SrLaPd4As4 (C2/m) was studied in PET-OMat-S (machine-learned potential), where its lowest optical phonon frequency at Γ (imaginary shown as negative) equals -39.87 cm^-1.